DFT results

| Compound | Symmetry | System | Functional | Remark | Result |
|---|---|---|---|---|---|
| ordered Zn0.6Cd0.4S0.6Se0.4 | No. 71 | - | DFT (PBEsol) | doubtful: the cell and its end members may not have kept one structure | Cd5S3Se2–Zn5S3Se2 mixing energy (Immm endmembers as reference) 29.42 meV/atom |
| MgHgZnSe3 | No. 156 | neutral fluorine in an interstitial position, 24-atom supercell, referenced to the pure elements | WC | doubtful: it includes the strain energy of another functional's geometry | E_form -2.67 eV |
| Ga7PSb6 | No. 1 | neutral antimony-site vacancy (site 1 of 6), 28-site supercell | r2SCAN meta-GGA | - | average outward displacement of the defect's nearest neighbors -0.246 Å; greatest distance moved by any host atom 0.774 Å |
| In4AlAsSb4 | Imm2 | (010) surface, 9.0 Å film | SevenNet-0+D3(BJ) (machine-learned potential) | - | surface energy 0.53 J m-2 |
| MnCoSe2 | P-4m2 | sheet, 3 layers | MVS | doubtful | WF 5.48 eV |
| ordered Sn0.125Ge0.25Si0.625 | No. 156 | phosphorus-on-silicon substitution (site 4 of 10), 1 in every 30 substituted | r2SCAN meta-GGA | - | unit-cell edge length a 3.967 Å; lattice parameter c 26.23 Å; avg. dopant–NN distance (4 neighbors) 2.382 Å; volumetric strain based on volume per atom -0.289 % |
| Sc2FeAl4Si2 | No. 139 | neutral aluminum-site vacancy, 36-atom supercell, referenced to the pure elements | HSE06 hybrid DFT | doubtful: it includes the strain energy of another functional's geometry | E_form 2.53 eV |
| wolframite-type GaTaO4 | No. 13 | mercury-on-gallium substitution, 1 in every 4 substituted | AK13 | - | cell spin magnetic moment 1 μB; largest local magnetic moment (spin contribution) 0.198 μB |